Simulation summary

* InCuCoSb (Pmn21), (001) in-plane biaxial strain of +1.2%: GGA-PBE cell volume per atom 18.4 Å³ per atom
* Ga2CdO4 (Cc): SevenNet-l3i5 (machine-learned potential) cell volume per atom 14.0 Å³ per atom